First-principles data

| Formula | Space group | Theory | Remark | Result |
|---|---|---|---|---|
| trigonal Ti3RuAl2N2 | P3m1, #156 | PET-MAD-S 1.6 (machine-learned potential) | - | elastic constant C44 120.2 GPa; polycrystalline Poisson's ratio ν (Hill average) 0.204; polycrystalline longitudinal sound velocity 7.376 km s⁻¹; shear sound speed (polycrystalline) 4.495 km s⁻¹; Debye temperature ΘD from the average sound velocity 628.4 K |
| tetragonal Co2Pt2CuAl | P4mm, #99 | EAM (force field) | doubtful: it relaxed to a cell whose proportions differ from the given one's by over 8% | elastic constant C44 72.53 GPa; polycrystalline Poisson's ratio ν (Hill average) 0.343; polycrystalline longitudinal sound velocity 4.197 km s⁻¹; shear sound speed (polycrystalline) 2.049 km s⁻¹; Debye temperature ΘD from the average sound velocity 289.7 K |
| trigonal Ga2Al4P3Sb3 | P3m1, #156 | DFT-PBEsol | - | elastic constant C44 27.03 GPa; polycrystalline Poisson's ratio ν (Hill average) 0.279; empirical-model Hv 4.956 GPa; polycrystalline longitudinal sound velocity 5.185 km s⁻¹; shear sound speed (polycrystalline) 2.869 km s⁻¹; Debye temperature ΘD from the average sound velocity 327.7 K |
| tetragonal TaNb2Sb3 | I41md, #109 | MACE-MPA-0 (machine-learned potential) | - | elastic constant C44 79.47 GPa; polycrystalline Poisson's ratio ν (Hill average) 0.299; polycrystalline longitudinal sound velocity 5.053 km s⁻¹; shear sound speed (polycrystalline) 2.705 km s⁻¹; Debye temperature ΘD from the average sound velocity 323.3 K |
| tetragonal Ga4SnAs2Se | I-42m, #121 | DFT-PBEsol | - | elastic constant C44 40.27 GPa; polycrystalline Poisson's ratio ν (Hill average) 0.263; polycrystalline longitudinal sound velocity 4.336 km s⁻¹; shear sound speed (polycrystalline) 2.458 km s⁻¹; Debye temperature ΘD from the average sound velocity 279.8 K |
| tetragonal CuCd2AlS4 | I-4, #82 | PET-OMAD-S (machine-learned potential) | - | elastic constant C44 34.29 GPa; polycrystalline Poisson's ratio ν (Hill average) 0.351; polycrystalline longitudinal sound velocity 4.877 km s⁻¹; shear sound speed (polycrystalline) 2.334 km s⁻¹; Debye temperature ΘD from the average sound velocity 282.9 K |
| hexagonal Sc3CuAl3Ge2 | P-62m, #189 | PET-OMAD-S (machine-learned potential) | - | elastic constant C44 72.19 GPa; polycrystalline Poisson's ratio ν (Hill average) 0.269; polycrystalline longitudinal sound velocity 5.912 km s⁻¹; shear sound speed (polycrystalline) 3.322 km s⁻¹; Debye temperature ΘD from the average sound velocity 429.1 K |
| trigonal SrSbAsO6 | P312, #149 | SevenNet-0 (machine-learned potential) | - | elastic constant C44 37.55 GPa; polycrystalline Poisson's ratio ν (Hill average) 0.295; polycrystalline longitudinal sound velocity 5.647 km s⁻¹; shear sound speed (polycrystalline) 3.047 km s⁻¹; Debye temperature ΘD from the average sound velocity 419.8 K |
| rhombohedral Hg4Zn3Se2Te5 | R3m, #160 | DFT-PBEsol | - | elastic constant C44 15.47 GPa; polycrystalline Poisson's ratio ν (Hill average) 0.340; polycrystalline longitudinal sound velocity 3.120 km s⁻¹; shear sound speed (polycrystalline) 1.535 km s⁻¹; Debye temperature ΘD from the average sound velocity 165.2 K |
| tetragonal MgTi2Mo | P4/mmm, #123 | PET-OMat-S (machine-learned potential) | - | elastic constant C44 35.73 GPa; polycrystalline Poisson's ratio ν (Hill average) 0.314; polycrystalline longitudinal sound velocity 5.177 km s⁻¹; shear sound speed (polycrystalline) 2.697 km s⁻¹; Debye temperature ΘD from the average sound velocity 343.1 K |
| tetragonal K2TeBr4 | I4/mmm, #139 | PET-MAD-S 1.6 (machine-learned potential) | - | elastic constant C44 4.23 GPa; polycrystalline Poisson's ratio ν (Hill average) 0.279; polycrystalline longitudinal sound velocity 2.421 km s⁻¹; shear sound speed (polycrystalline) 1.341 km s⁻¹; Debye temperature ΘD from the average sound velocity 134.6 K |
| Ta3Mo2 | R-3m | EAM (force field) | - | elastic constant C44 79.60 GPa; polycrystalline Poisson's ratio ν (Hill average) 0.321; polycrystalline longitudinal sound velocity 4.804 km s⁻¹; shear sound speed (polycrystalline) 2.468 km s⁻¹; Debye temperature ΘD from the average sound velocity 319.9 K |
| tetragonal CaAgSbO4 | I-4, #82 | MACE-MPA-0 (machine-learned potential) | doubtful: it relaxed to a cell whose proportions differ from the given one's by over 8% | elastic constant C44 12.20 GPa; polycrystalline Poisson's ratio ν (Hill average) 0.392; polycrystalline longitudinal sound velocity 3.725 km s⁻¹; shear sound speed (polycrystalline) 1.568 km s⁻¹; Debye temperature ΘD from the average sound velocity 191.8 K |
| tetragonal MgYNS | P4/mmm, #123 | PET-OMat-S+D3(BJ) (machine-learned potential) | - | elastic constant C44 59.47 GPa; polycrystalline Poisson's ratio ν (Hill average) 0.203; polycrystalline longitudinal sound velocity 7.242 km s⁻¹; shear sound speed (polycrystalline) 4.419 km s⁻¹; Debye temperature ΘD from the average sound velocity 576.1 K |
| trigonal ZrSn2S5Se | P3m1, #156 | PET-OMat-S+D3(BJ) (machine-learned potential) | - | elastic constant C44 10.33 GPa; polycrystalline Poisson's ratio ν (Hill average) 0.257 |
| tetragonal LiCa2SbO | P4/mmm, #123 | MACE-MPA-0 (machine-learned potential) | - | elastic constant C44 52.06 GPa; polycrystalline Poisson's ratio ν (Hill average) 0.189; polycrystalline longitudinal sound velocity 5.629 km s⁻¹; shear sound speed (polycrystalline) 3.487 km s⁻¹; Debye temperature ΘD from the average sound velocity 420.2 K |
| rhombohedral rubidium azide | R-3m, #166 | PET-OMAD-S (machine-learned potential) | - | elastic constant C44 2.07 GPa; polycrystalline Poisson's ratio ν (Hill average) 0.374; polycrystalline longitudinal sound velocity 3.067 km s⁻¹; shear sound speed (polycrystalline) 1.376 km s⁻¹; Debye temperature ΘD from the average sound velocity 162.2 K |
| tetragonal HfZrRu2Sb2 | P-4m2, #115 | MACE-MPA-0 (machine-learned potential) | - | elastic constant C44 4.83 GPa; polycrystalline Poisson's ratio ν (Hill average) 0.436; polycrystalline longitudinal sound velocity 4.299 km s⁻¹; shear sound speed (polycrystalline) 1.452 km s⁻¹; Debye temperature ΘD from the average sound velocity 178.0 K |
| Rb2MnCl4Br2 | I4/mmm | PET-OMat-S (machine-learned potential) | - | elastic constant C44 5.49 GPa; polycrystalline Poisson's ratio ν (Hill average) 0.299; polycrystalline longitudinal sound velocity 2.343 km s⁻¹; shear sound speed (polycrystalline) 1.255 km s⁻¹; Debye temperature ΘD from the average sound velocity 133.2 K |
| rhombohedral Ti2BTe | R-3m, #166 | PET-OMat-S (machine-learned potential) | - | elastic constant C44 81.70 GPa; polycrystalline Poisson's ratio ν (Hill average) 0.242; polycrystalline longitudinal sound velocity 6.023 km s⁻¹; shear sound speed (polycrystalline) 3.512 km s⁻¹; Debye temperature ΘD from the average sound velocity 456.8 K |
| tetragonal ZrTi2CdIn2 | I4/mmm, #139 | PET-OMat-S (machine-learned potential) | - | elastic constant C44 71.29 GPa; polycrystalline Poisson's ratio ν (Hill average) 0.301; polycrystalline longitudinal sound velocity 4.447 km s⁻¹; shear sound speed (polycrystalline) 2.373 km s⁻¹; Debye temperature ΘD from the average sound velocity 290.3 K |
| hexagonal ZrTa2SiC2 | P63mc, #186 | MACE-MPA-0 (machine-learned potential) | - | elastic constant C44 159.7 GPa; polycrystalline Poisson's ratio ν (Hill average) 0.266; polycrystalline longitudinal sound velocity 6.229 km s⁻¹; shear sound speed (polycrystalline) 3.519 km s⁻¹; Debye temperature ΘD from the average sound velocity 490.8 K |
| tetragonal Ba2AgSbO6 | I4/m, #87 | SevenNet-l3i5 (machine-learned potential) | - | elastic constant C44 19.60 GPa; polycrystalline Poisson's ratio ν (Hill average) 0.353; polycrystalline longitudinal sound velocity 4.487 km s⁻¹; shear sound speed (polycrystalline) 2.139 km s⁻¹; Debye temperature ΘD from the average sound velocity 288.0 K |
| CdHg4Zn3Te8 | R3m | Stillinger-Weber (force field) | - | elastic constant C44 14.22 GPa; polycrystalline Poisson's ratio ν (Hill average) 0.336; polycrystalline longitudinal sound velocity 3.162 km s⁻¹; shear sound speed (polycrystalline) 1.571 km s⁻¹; Debye temperature ΘD from the average sound velocity 166.0 K |
| tetragonal Zn4STe3 | I-42m, #121 | Stillinger-Weber (force field) | - | elastic constant C44 34.95 GPa; polycrystalline Poisson's ratio ν (Hill average) 0.333; polycrystalline longitudinal sound velocity 4.626 km s⁻¹; shear sound speed (polycrystalline) 2.314 km s⁻¹; Debye temperature ΘD from the average sound velocity 260.6 K |
| hexagonal Mg2CaBN3 | P63/mmc, #194 | SevenNet-0 (machine-learned potential) | - | elastic constant C44 26.00 GPa; polycrystalline Poisson's ratio ν (Hill average) 0.344; polycrystalline longitudinal sound velocity 7.165 km s⁻¹; shear sound speed (polycrystalline) 3.494 km s⁻¹; Debye temperature ΘD from the average sound velocity 480.6 K |
| tetragonal YV2Ge2 | I4/mmm, #139 | SevenNet-0 (machine-learned potential) | - | elastic constant C44 31.99 GPa; polycrystalline Poisson's ratio ν (Hill average) 0.433 |
| Y3Sb2S | P-3m1 | MACE-MPA-0 (machine-learned potential) | - | elastic constant C44 55.56 GPa; polycrystalline Poisson's ratio ν (Hill average) 0.254; polycrystalline longitudinal sound velocity 4.516 km s⁻¹; shear sound speed (polycrystalline) 2.593 km s⁻¹; Debye temperature ΘD from the average sound velocity 286.0 K |
| trigonal BaSrAu2P2 | P-3m1, #164 | DFT-PBEsol | - | elastic constant C44 34.31 GPa; polycrystalline Poisson's ratio ν (Hill average) 0.263; polycrystalline longitudinal sound velocity 3.876 km s⁻¹; shear sound speed (polycrystalline) 2.199 km s⁻¹; Debye temperature ΘD from the average sound velocity 253.8 K |
| trigonal Pt3In2Cu | P-3m1, #164 | PET-OMAD-S (machine-learned potential) | - | elastic constant C44 59.77 GPa; polycrystalline Poisson's ratio ν (Hill average) 0.394; polycrystalline longitudinal sound velocity 3.763 km s⁻¹; shear sound speed (polycrystalline) 1.574 km s⁻¹; Debye temperature ΘD from the average sound velocity 208.9 K |
| rhombohedral YScIn2N4 | R-3m, #166 | MACE-MPA-0 (machine-learned potential) | - | elastic constant C44 64.97 GPa; polycrystalline Poisson's ratio ν (Hill average) 0.265; polycrystalline longitudinal sound velocity 5.953 km s⁻¹; shear sound speed (polycrystalline) 3.366 km s⁻¹; Debye temperature ΘD from the average sound velocity 473.3 K |
| tetragonal Cd2SnSiAs4 | I-42m, #121 | PET-MAD-S 1.6 (machine-learned potential) | - | elastic constant C44 39.02 GPa; polycrystalline Poisson's ratio ν (Hill average) 0.291; polycrystalline longitudinal sound velocity 4.222 km s⁻¹; shear sound speed (polycrystalline) 2.293 km s⁻¹; Debye temperature ΘD from the average sound velocity 256.6 K |